Task: estimate the a learned potential, on a structure that the potential relaxed and DFT didn't result for GeAs2 (Pbam).
Answer: volume by a learned potential, on a structure that it relaxed and DFT didn't 23.30 Å³ per atom, formation energy by a learned potential, on a structure that it relaxed and DFT didn't -0.052 eV per atom and energy above rivals by a learned potential, on a structure that it relaxed and DFT didn't -18 meV per atom

Q: What does r²SCAN+rVV10 give for CdSn2As2 (R3m)?
A: The density is 6.27 g/cm³, the energy above competing phases is 69 meV/atom, the cohesive energy is 2.95 eV/atom and the states at Fermi level is 0.27 per eV per atom.

Q: What does r²SCAN give for YNiHfN₃ (C2/m) (nonmagnetic calculation)?
A: The formation energy is -1.35 eV per atom.

Task: estimate the r²SCAN+rVV10 result for MoMnSb₂ (P3̄m1).
Answer: density 7.63 g/cm³, energy above competing phases 145 meV/atom, cohesive energy 3.75 eV/atom and states at Fermi level 0.44 per eV per atom